Computed values

[HSE06] alpha-N4Si3 (P31c), Pd_{i} defect, each chemical potential set to the energy per atom of the pure element (remark: a lower state may be missing; a hybrid suits this metal reservoir poorly; not checked against measurements): formation energy with the Fermi level at midgap = 2.32 eV, most stable charge state with the Fermi level at midgap = 0.00 e, E_form at the VBM (q = +2) = -0.05 eV, E_form at the VBM (q = +1) = 0.23 eV, E_form at the VBM (q = 0) = 2.32 eV, E_form at the VBM (q = -2) = 12.94 eV
[r2SCAN+rVV10//rev-vdW-DF2] the reaction CH2CHCC* → CHCHCC* + H* on Mo/N-terminated β-Mo2N(001) (remark: not checked against measurements; the program warned about an electronic state): surface reaction energy ΔE, each adsorbate in its own cell = 0.07 eV